Simulation summary

Calculations on the complex formed by a C-for-N substitution and the N vacancy in beta-Si3N4 (P6_3/m) (on N bonded to 3 Si at 1.73 Å on average and N bonded to 3 Si at 1.74 Å on average, magnetization 1 μB per cell at charge +1 and 0 μB per cell at charge 0, not the lowest-energy form at charge +1) with hybrid DFT (HSE06) (remark: one charge is never the lowest (negative U); one vibration describes it poorly; such values missed their lab check) yield an electron–phonon coupling strength (Huang–Rhys factor) in charge state +1, from the geometry of charge state 0 of 28, an effective harmonic phonon energy of the q = +1 potential energy curve in the +1/0 configuration coordinate diagram of 27 meV, an electron–phonon coupling strength (Huang–Rhys factor) in charge state 0, from the geometry of charge state +1 of 33, an effective harmonic phonon energy of the q = 0 potential energy curve in the +1/0 configuration coordinate diagram of 26 meV and an emission FWHM at 0 K for electron capture in charge state +1 of 0.47 eV.

Calculations on inward diffusion of B at the Al/Ru-terminated RuAl(110) surface (1.3 B atoms/nm², from its most stable site up to 2.15 Å deep to that 2.15 to 4.3 Å deep) with rev-vdW-DF2 (remark: not checked against measurements) yield an overall barrier height excluding zero-point energy of 1.48 eV, a change in the energy barrier on including zero-point energy of -0.03 eV and a ν0(300 °C) of 8.8e+12 s⁻¹.

With DFT (PBEsol), we obtain for silver cluster containing 3 atoms, supported on rhodium(111) (lowest total energy among the structures sampled, no cluster-surface reaction) (remark: the same calculation in r2SCAN+rVV10 missed its lab check) an average adatom–adatom binding energy per atom of the cluster, isolated-adatom reference (positive = attractive) of 0.18 eV, a reaction energy for cluster(N) → cluster(N−1) + isolated adatom, all adsorbed of 0.36 eV, a formation energy per atom relative to the bulk metal of 0.12 eV and a binding energy per atom relative to free atoms (positive = bound) of 2.97 eV.

Calculations on Sn on Mg's site in MgO (Fm-3m) (net spin 0 μB at charge +2 and 1 μB at charge +1) with hybrid DFT (HSE06) (remark: one charge is never the lowest (negative U); such energies were too low in their lab check) yield a vertical excitation energy from the defect level to the CBM, initial charge state +1 of 3.56 eV and a vertical optical emission energy, defect to valence band, charge +1 before capture of 2.98 eV.

With r2SCAN+rVV10, we obtain for Ti substituting for Co at the coincidence interface of Si-terminated CoSi2(111) with two sheets of graphene (ground-state site, one solute per 1.10 nm², 3:7 surface-cell ratio, relative rotation 10.9°, graphene under 0.1% and 0.1% strain) (remark: an idealized interface, with no sites tried inside the graphene; a lower, rearranged form isn't counted) a shortest Ti–Si interatomic distance involving the solute of 2.55 angstrom, a shortest Ti–Co interatomic distance involving the solute of 3.34 angstrom, a shortest Ti–C interatomic distance involving the solute of 3.49 angstrom, a q_Bader of the Ti solute of 1.25 e and an atomic volume of the Ti solute (Voronoi) of 18.8 Å³.

Calculations on GeO2/Ge(111) interface with a nearby oxygen vacancy (layer: amorphous GeO2, distance from interface 1: 3.0 Å, bonded atoms: 2 Ge) with hybrid DFT (HSE06) (remark: one site in one model; a metastable level; not converged with the cell's size; this method missed its lab check; includes rebonding) yield a mass-weighted distortion ΔQ (+2/+1) of 16.2 amu^½ Å.

Calculations on an O atom (bonded to 2 Ga and 1 Zn; to 2 Ga and 2 Zn without the defect; 2.88 Å from the defect) at an O vacancy holding one H (charge -1; as H on metal; the missing O was bonded to 2 Ga and 1 Zn; nearest metals Ga at 1.4 Å, Zn at 1.8 Å, Ga at 2.2 Å, Ga at 3.1 Å and Ga at 3.2 Å) in amorphous GaZnO_x (Ga/Zn = 2/1) with DFT (r2SCAN) (remark: such values missed their lab check; a learned potential made the glass; metals trap two of the electrons) yield a ¹⁷O C_Q of -5.09 MHz and an EFG asymmetry parameter η of 0.67.

Calculations on a C atom (in C8H10O2Ru; bonded to 3 C and Ru; one of 2 alike) of the adsorbed product of the step Ru(dmbd)(CO)3 → Ru(dmbd)(CO)2* + CO (dmbd = 2,3-dimethylbutadiene) on hydroxylated monoclinic HfO2(-111), with 2.3 terminal OH and 2.3 bridging OH per nm² (coverage 0.76 per nm²) with r2SCAN ΔSCF on r2SCAN+rVV10 geometries (remark: not checked against measurements; the product may have lower forms) yield a core-level C 1s binding-energy shift (relative to C bonded to 3 C and Ru in gaseous Ru(dmbd)(CO)3) of -1.10 eV, an initial-state part of the C 1s shift (relative to C bonded to 3 C and Ru in gaseous Ru(dmbd)(CO)3) of -0.15 eV and a final-state (screening) part of the C 1s shift (relative to C bonded to 3 C and Ru in gaseous Ru(dmbd)(CO)3) of -0.95 eV.

Calculations on Ag on C's site in C (Fd-3m) (charge +1, spin 1, about C3v symmetry, nucleus: C with 3 C at 1.50 Å and 1 Ag at 1.90 Å, 3.03 Å from the atom with the most spin) with hybrid DFT (HSE06) yield a ¹³C Fermi contact term a of -5.79 MHz, an anisotropic ¹³C HFC A_aniso (A∥ = A_iso + 2A_aniso) of -4.68 MHz, a spin density integrated over the atom's Voronoi cell of -0.069 electrons, a s-orbital spin population in the atom's PAW sphere of -0.003 electrons and a l = 1 component of the spin population in the atom's PAW sphere of -0.049 electrons.

With DFT (r2SCAN), we obtain for the complex formed by the Al vacancy and interstitial H in zinc-blende AlAs (F-43m) (charge 0, C3v symmetry, atom: the defect's H, with 1 As as neighbours) (remark: the ground state's spin is unsure) a single-atom spring constant k_max along the stiffest direction with all other atoms clamped of 18.0 eV/Å², a self-force constant along the middle principal axis with the rest of the lattice frozen of 1.11 eV/Å², an on-site IFC (softest axis, other atoms fixed) of 1.11 eV/Å² and a decrease in harmonic zero-point energy on replacing hydrogen with deuterium of 59 meV.

With harmonic transition-state theory on rev-vdW-DF2, we obtain for the reaction SiH3Cl* → SiH3* + Cl* on Si-terminated NbSi2(10-12) precovered with 3.9 N(CH3)2 per nm² (slab area 1.53 × 10⁻¹⁴ cm² per cell) (remark: this method missed its lab check on clean surfaces' barriers; an adsorbed state may be short-lived; the layer rearranges into a higher form than its reference, and a lower one may exist; only an estimate, as no saddle converged) a 200 °C forward rate constant, log10(k/s⁻¹) of 9.5, a 300 °C forward rate constant, log10(k/s⁻¹) of 9.7 and a 400 °C forward rate constant, log10(k/s⁻¹) of 9.8.

With HISS, we obtain for O on C's site with added H near the interface of nitrided SiO2 on the polar faces of 4H-SiC (nitrided SiO2/4H-SiC interface 1 (Si face, (0001)), 3.3 Å into the 4H-SiC) (remark: one site in one model; one charge is only metastable; the same calculation in HSE06 missed its lab check) a +2/+1 CTL referenced to the 4H-SiC VBM of -1.08 eV.